HSE06 gives Sn2Ge in P42/ncm, No. 138 (temperature: 300) a c-axis lattice thermal conductivity at 300 K from the Boltzmann transport equation with HSE06 of 15.18 W/(m·K).